With HSE, we obtain for Hf3Co2Zn3 (P-62m) a calculated band gap of 0.00 eV. Calculations on the (010) facet of Hf2N2O (P2_1/m) (6.8 Å slab) with HSE yield a calculated band gap of 2.98 eV.